Computed values

Cs2F6NaV (#12); r2SCAN+U; square root of the per-axis mean-square displacement (MSD) of Cs at 0 K 0.046 angstrom; square root of the per-axis mean-square displacement (MSD) of Na at 0 K 0.063 angstrom; square root of the per-axis mean-square displacement (MSD) of V at 0 K 0.042 angstrom; square root of the per-axis mean-square displacement (MSD) of F at 0 K 0.070 angstrom
P5Tl (#26); DFT-r2SCAN; single-crystal elastic constant C44 12.8 GPa; single-crystal elastic constant C55 16.0 GPa; single-crystal elastic constant C66 3.4 GPa
C3KN3O4 (#12); r2SCAN+SOC (remark: The undoped crystal's own electrons and holes change the coefficient by 10 μV/K or more up to 10¹⁸ per cm³ at 900 K, and the second set's often at heavier doping and lower temperature too. Those values hang on the gap, and on giving electrons and holes the same relaxation time. r2SCAN usually makes a gap too narrow. HSE06 gives these bands a gap of 1.61 eV); relaxation-time-normalized electrical conductivity of the undoped crystal along its most conductive axis at 600 K 0.00019 ×10¹⁸ per Ω m s; relaxation-time-normalized electrical conductivity of the undoped crystal along its most conductive axis at 900 K 0.011 ×10¹⁸ per Ω m s; second-highest principal conductivity over scattering time at 600 K without doping 0.00011 ×10¹⁸ per Ω m s; second-highest principal conductivity over scattering time at 900 K without doping 0.0066 ×10¹⁸ per Ω m s; smallest eigenvalue of the σ/τ tensor at zero doping and 600 K 8e-05 ×10¹⁸ per Ω m s; smallest eigenvalue of the σ/τ tensor at zero doping and 900 K 0.0052 ×10¹⁸ per Ω m s
In2Mg2Se5 (#164), Se 3d5/2 core level; DFT-HSE06; binding energy relative to the valence band maximum 52.50 eV
MgHg2CdSe4 (I-42m); r2SCAN and r2SCAN+rVV10; highest polar longitudinal optical phonon frequency 294 cm^-1
Al2GeSe (I-42d), holes; r2SCAN+SOC; S at carrier concentration 1e+18 cm⁻³ and T = 300 K 622 μV K⁻¹; S at carrier concentration 1e+19 cm⁻³ and T = 300 K 425 μV K⁻¹; S at carrier concentration 1e+20 cm⁻³ and T = 300 K 236 μV K⁻¹; S at carrier concentration 1e+21 cm⁻³ and T = 300 K 81 μV K⁻¹
O5Ti3 (#12); r2SCAN+U; average on-site force constant of Ti 296 N/m; average on-site force constant of O 199 N/m
B19 IrW; DFT-r2SCAN; upper limit of the phonon spectrum 212 cm^-1; mean phonon frequency 149 cm^-1; Debye temperature from the first moment of the phonon density of states 285 K; largest phonon band gap 0 cm^-1; E_ZPE 27.6 meV per atom; isochoric specific heat capacity (298 K) 0.127 J/(g K)